Calculated properties

monoclinic ZrO2(001) on amorphous SiO2, Zr atom (bonded to 7 O at 2.06 to 2.25 Å; 6.3 Å into the monoclinic ZrO2 from the interface) in a stack by HSE06 (remark: one small model of the interface) -> intrinsic-atomic-orbital (IAO) charge of Zr (ground state) 1.59 e
amorphous ZrO2 film on amorphous Al2O3, Zr atom (bonded to 1 H at 1.89 Å and 6 O at 2.08 to 2.33 Å; bonded to the added H; 1.6 Å into the amorphous ZrO2 from the interface) at interstitial H (charge -1; 0.3 Å into the amorphous ZrO2 from the interface) in a stack by HSE06 (remark: one small model of the interface) -> intrinsic-atomic-orbital (IAO) charge of Zr (ground state) 1.52 e